| Compound | Case | Theory | Remark | E_seg relative to a substitutional site in bulk CoSi2 (negative if bound) [eV] |
|---|---|---|---|---|
| Mo_Co substitutional defect at the Σ11 (113) symmetric [1-10]-tilt grain boundary in fluorite CoSi2 | substitutional at the most compressed Co site, one solute per 0.94 nm² | r2SCAN | not checked against measurements; the solute relaxes over 1 Å off that site | -0.17 |
| P_Si at the CoSi2(111) (Si-terminated)/TaN(0001) (WC-type, N-terminated) coincidence interface | solute replacing Si, d = 0.9 Å from the interface plane, solute density 1/0.86 nm⁻², coincidence cell 7:12, twist 10.9°, ε(TaN) = -2.2%, -2.2% | r2SCAN | not checked against measurements; an idealized interface, with no sites tried inside the TaN; a lower structure may exist; the clean interface may be only metastable | -0.07 |